[ωB97M-V//ωB97X-D3(BJ)] gas-phase formation of Zr(C2H5)2Cl2 and Zn(C2H5)Cl from Zr(C2H5)Cl3 and Zn(C2H5)2 via ligand exchange (remark: not checked against measurements): 298 K reaction enthalpy = 32.4 kJ/mol, reaction Gibbs energy Δ_rG at 100 °C and 1 bar = 37.2 kJ/mol, reaction Gibbs energy Δ_rG at 200 °C and 1 bar = 38.1 kJ/mol, reaction Gibbs energy Δ_rG at 300 °C and 1 bar = 38.8 kJ/mol, reaction Gibbs energy Δ_rG at 400 °C and 1 bar = 39.5 kJ/mol
[ωB97M-V//ωB97X-D3(BJ)] GeCl4 + (CH3)2NNH2 → GeCl3NHN(CH3)2 + HCl (gas-phase protonolysis): 298 K reaction enthalpy = 29.0 kJ/mol, reaction Gibbs energy Δ_rG at 100 °C and 1 bar = 33.6 kJ/mol, reaction Gibbs energy Δ_rG at 200 °C and 1 bar = 35.4 kJ/mol, reaction Gibbs energy Δ_rG at 300 °C and 1 bar = 37.2 kJ/mol, reaction Gibbs energy Δ_rG at 400 °C and 1 bar = 38.9 kJ/mol
[r2SCAN-D4//ωB97X-D3(BJ)] formation of RuOCl2(CO)2 and N2 from RuCl2(CO)2 and N2O by gas-phase O-atom transfer (remark: the same calculation in ωB97M-V missed its lab check on transition metals' reaction enthalpies; spin-contaminated; a ground state's spin is unsure): 298 K reaction enthalpy = -36.2 kJ/mol
[PBE0-D3(BJ)//ωB97X-D3(BJ)] the gas-phase ligand exchange SnCl4 + Al(N(CH3)2)3 → Sn(N(CH3)2)Cl3 + Al(N(CH3)2)2Cl (remark: not checked against measurements): 298 K reaction enthalpy = -20.6 kJ/mol
[r2SCAN-D4//ωB97X-D3(BJ)] MoClF5 + HCl → MoCl2F4 + HF (gas-phase protonolysis) (remark: the same calculation in ωB97M-V missed its lab check on transition metals' reaction enthalpies): 298 K reaction enthalpy = 30.0 kJ/mol
[CCSD(T)//ωB97X-D3(BJ)] NbCl3I2 + HI → NbCl2I3 + HCl (gas-phase protonolysis) (remark: the same calculation in ωB97M-V missed its lab check on transition metals' reaction enthalpies): 298 K reaction enthalpy = -2.7 kJ/mol
[ωB97M-V//ωB97X-D3(BJ)] the gas-phase protolysis SiI(CH3)2(N(CH3)2) + HI → SiI2(CH3)(N(CH3)2) + CH4: 298 K reaction enthalpy = -73.5 kJ/mol, reaction Gibbs energy Δ_rG at 100 °C and 1 bar = -72.4 kJ/mol, reaction Gibbs energy Δ_rG at 200 °C and 1 bar = -71.6 kJ/mol, reaction Gibbs energy Δ_rG at 300 °C and 1 bar = -70.6 kJ/mol, reaction Gibbs energy Δ_rG at 400 °C and 1 bar = -69.4 kJ/mol
[ωB97M-V//ωB97X-D3(BJ)] insertion MoBr4(g) + SiCl2(g) → Mo(SiBrCl2)Br3(g) (remark: this method missed its lab check on transition metals' reaction enthalpies): 298 K reaction enthalpy = -144.4 kJ/mol, reaction Gibbs energy Δ_rG at 100 °C and 1 bar = -81.8 kJ/mol, reaction Gibbs energy Δ_rG at 200 °C and 1 bar = -64.1 kJ/mol, reaction Gibbs energy Δ_rG at 300 °C and 1 bar = -46.4 kJ/mol, reaction Gibbs energy Δ_rG at 400 °C and 1 bar = -28.8 kJ/mol